First-principles data

La2Pd3As (Fmmm) was studied in r²SCAN, where its interband ε2 (3 eV) equals 13 and its interband ε2 (5 eV) equals 7.8.